Computed values

VMoO5 (P4/nmm), bands: r2scan, kelvin: 600; r²SCAN+DMFT on the frontier bands at 600 K, paramagnetic; calculated electronic gap of the paramagnetic phase from dynamical mean-field theory applied to the frontier bands 1.9 eV; long-time local moment m_z (frontier-band DMFT, PM phase) 1 Bohr magnetons [observed: VMoO5 (P4/n): optical gap 0.9 eV (direct allowed extrapolation, lower of two edges, photoacoustic spectroscopy)]